DFT (PBEsol) run on Ba3Ir4Ge4 (I-42m), Co substituting for Ir, 1 in 12 finished: N(E) within ~0.4 eV of E_F = 0.544 states/eV per atom
HSE06 hybrid DFT run on CoSnF₆ (R3̄) finished: calculated largest energy gap near the Fermi level = 4.102 eV, calculated E_LUMO − E_HOMO = 4.102 eV, maximum site-projected spin moment = 2.795 μB